First-principles data

When AgMg₂RbSb₂ in P4mm, No. 99 is calculated with HSE06, the calculated electronic band gap is 0.00 eV.
We ran HSE06 on CuO in P4₂/mmc, No. 131 (uniaxial [100] strain of -2.4%) and found that its lowest zone-centre optic mode frequency (negative when imaginary) is 167.7 cm^-1.
When BrCl₂F₄IK₄ in Amm2, No. 38 ((001) biaxial strain, ε = -4.5%) is calculated with PET-OMAD-S (machine-learned potential), the average volume per atom is 23.1 Å³/atom.
When Nb4VCrMn6 in I4/mmm is calculated with WC, the average DOS within approximately ±0.4 eV of the Fermi level is 0.925 states/eV per atom.